Simulation summary

With r2SCAN+rVV10, we obtain for the reaction Al-O + HCl → Al-Cl + H-O of one molecule with one Al-O bond in amorphous Al2SiO5 (at one 1.92 Å bond picked for a low transition state, with the attacked Al bonded to 5 O, and the leaving O to 3 Al at angles of 124° and 127° to the bond, before the molecule comes) (remark: a learned potential made the glass) a net Bader charge of the aluminum atom under attack of 2.51 e and a Bader charge of the leaving oxygen of -1.66 e.